Nb4InGaC2 (space group P-6m2), neutral In vacancy, 32-atom cell, from the pure elements; TM (remark: doubtful: it includes the strain energy of another functional's geometry); formation energy: 2.76 eV
Pt2NiCu5 (space group #55), neutral vacancy on the nickel sublattice (V_Ni), 32-atom supercell, referenced to the pure elements; r²SCAN+rVV10; formation energy: 1.07 eV
Fe5Ge (space group #164), neutral vacancy on the iron sublattice (V_Fe) (next to 11 Fe and 3 Ge), in the iron-rich limit, using a cell of 36 atoms; PBEsol; formation energy: 1.08 eV
MgFeIr2 (space group P4/mmm), neutral Fe-on-Ir antisite, 32-atom cell, from the pure elements; LDA (remark: doubtful: it includes the strain energy of another functional's geometry); formation energy: 0.77 eV
TaNb2MoS8 (space group #8), neutral tantalum antisite on the niobium site (Ta_Nb) (site 1 of 2), 24-atom supercell, referenced to the pure elements; rVV10; formation energy: 0.04 eV
La2AgZn3Ga4 (space group #115), neutral vacancy on the zinc sublattice (V_Zn) (5-fold site), 30-atom supercell, referenced to the pure elements; r2SCAN (remark: doubtful); formation energy: 1.36 eV
MgSc2RuC (space group #123), neutral vacancy on the scandium sublattice (V_Sc), 30-atom supercell, referenced to the pure elements; MACE-MPA-0 (machine-learned potential); formation energy: 2.58 eV
Cd2Zn3S2Se3 (space group #44), neutral sulfur antisite on the selenium site (S_Se) (next to 4 Zn), 30-atom supercell, referenced to the pure elements; r2SCAN; formation energy: -0.22 eV